Calculated properties

| crystal | system | theory | remark | result |
|---|---|---|---|---|
| α-cristobalite SiO2(101) surface with 4.9 single silanol groups per nm² | band of the antisymmetric deformation of CH3 bonded to N (12 modes per cell) at the reacting site after the step Zn-O-H* + Hf(NMe2)4 → Zn-O-Hf(NMe2)3* + HNMe2 (earlier: ZnMe2 binds at O-H and loses Me as CH4, then H2O replaces the grafted group's Me with OH, releasing CH4), simulation cell of 1.6 nm² | r2SCAN+rVV10 | such values missed their lab check in r2SCAN+rVV10; the product may have lower forms | intensity-weighted band center in the harmonic approximation 1483 cm⁻¹; ω_harm (D in place of H) 1066 cm⁻¹ |
| uncovered (0001) face of ruthenium | band of the symmetric N-C stretch of CH3 bonded to N (5 modes per cell) at the reacting site after the step Ta(NMe2)5 → Ta(NMe2)4* + NMe2*, simulation cell of 1.0 nm² | r2SCAN+rVV10 | such values missed their lab check in r2SCAN+rVV10; the product may have lower forms | intensity-weighted band center in the harmonic approximation 966 cm⁻¹; ω_harm (D in place of H) 846 cm⁻¹ |
| β-Si3N4(0001) with 6.0 NH2 and 6.0 NH per nm² | band of the Si-N stretch of NH2 bonded to Si (2 modes per cell) at the reacting site before the step N-H* + SiH3(NiPr2) → N-SiH3* + HNiPr2, 1.5 nm² cell | DFT (PBEsol) | such values missed their lab check in r2SCAN+rVV10 | intensity-weighted band center in the harmonic approximation 826 cm⁻¹ |
| bare Ir(111) | band of the twist of NH2 bonded to two Ir (the higher in wavenumber of 2 such; one mode per cell) at the reacting site after the step N2H4 → NH2* + NH2* (N2H4 dissociates at its N-N bond), 1.0 nm² cell | r2SCAN+rVV10 | such values missed their lab check in r2SCAN+rVV10; the product may have lower forms | ν̃_harm 817 cm⁻¹; ω_harm (D in place of H) 580 cm⁻¹ |